Calculated properties

| Crystal | Symmetry | Case | Functional | Remark | Computed band-gap energy [eV] |
|---|---|---|---|---|---|
| ZnSbP | I212121 | on the lattice of ZnAsP | HISS+SOC | - | 0.83 |
| ordered Cs0.25K0.75Cl | Cmmm, No. 65 | +1.5% (010) biaxial strain | r2SCAN+D4 | - | 5.53 |
| ZrSiC2 | P3m1, No. 156 | at 2.5 GPa | DSH | - | 1.39 |
| Cd2Zn3S2Se3 | Imm2, No. 44 | -0.75% axial strain in the [010] direction | r2SCAN+rVV10 | - | 1.45 |
| Ag2CdSiSSe3 | Cm | - | BEEF-vdW | - | 0.42 |
| Ba3HfZrTiO9 | P3m1, No. 156 | (0001) plane strained biaxially by +2%, remaining dimensions unchanged | HSE06 | - | 3.95 |
| Ag2Al2SSe3 | C2, No. 5 | - | DSH | - | 3.08 |
| BeCd2HgSe4 | Pmm2 | - | HSE06 | - | 1.36 |
| Hf2SnS2Se4 | P3m1, No. 156 | - | HSE06+D3(BJ) | - | 0.94 |
| YCu4Zn2 | I4/mmm, No. 139 | +1.5% (001) biaxial strain | MS0 | - | 0.00 |
| MgVO3 | Cmcm | -0.8% biaxial strain in the (100) plane | PBEsol | - | 0.82 |
| CuPbAsO4 | P-1 | - | r2SCAN | - | 2.22 |
| MnFe2In | Fm-3m | - | HSE06 | not the ground state | 0.00 |
| YRh3Al2 | P6/mmm | - | PBEsol+DMFT | - | 0.00 |
| Co5AlIn2 | I4/mmm | - | PBEsol | - | 0.00 |
| SnHgSe2 | P63mc, No. 186 | - | sX-LDA | - | 0.58 |